compound, symmetry, system, method, remark, density of states within about 0.4 eV of the Fermi level [states/eV per atom], spin polarisation near the Fermi level [%], net spin moment of the cell [μB], largest spin moment on one atom [μB]
TaVFe4, F-43m, "neutral Ta vacancy, 24-atom cell", r2SCAN+rVV10, doubtful, 0.813, -17.23, 24.43, 2.385